First-principles data

formula	method	remark	work of separation (WoS) [J/m2]
hexagonal TaB₂(101̄1)/rhombohedral CuAlO₂(011̄2)	r²SCAN+rVV10	this method failed a lab check: work of separation	1.00